First-principles data

| Formula | Symmetry | Method | Result |
|---|---|---|---|
| PdTi3Se6 | R-3 | r²SCAN+rVV10 | cell volume per atom 20.3 Å³ per atom |
| cubic Sc4RhIn | F-43m, No. 216 | DFT (PBEsol) | cell volume per atom 21.1 Å³ per atom |
| Ba2GeAs2 | P21/c | r²SCAN+rVV10 | bulk modulus B_0 39 GPa |
| tetragonal AgZn2AlS4 | I-42m, No. 121 | DFT (r2SCAN) | max. principal κ_L (300 K, BTE, r2SCAN) 4.69 W m⁻¹ K⁻¹; lattice thermal conductivity enhancement on isotopic purification at room temperature (r2SCAN) 1.8 % |
| hexagonal BaSn3O4 | P-62c, No. 190 | r²SCAN+rVV10 | maximum acousto-optical figure of merit n⁶p²/(ρv³) for longitudinal sound waves 50.65 10⁻¹⁵ s³/kg; Brillouin figure (n⁷p²/ρv)_max 706.2 10⁻⁹ m² s/kg; pressure coefficient of the mean refractive index 28.28 10⁻³ per GPa; maximum stress-optic constant C 27.7 per TPa |
| trigonal Sc2MoO6 | P321, No. 150 | DFT (r2SCAN) | calculated density 4.47 g/cm³; signed distance to the hull of all other phases (positive above) 34 meV atom⁻¹; E_coh per atom 6.49 eV atom⁻¹ |
| PtAlGe | F-43m | DFT (r2SCAN) | calculated E_gap 0.00 eV |
| hexagonal CaGa9ZrO15(BO3) | P6_3/m, No. 176 | hybrid DFT (HSE06) | calculated E_gap 5.37 eV |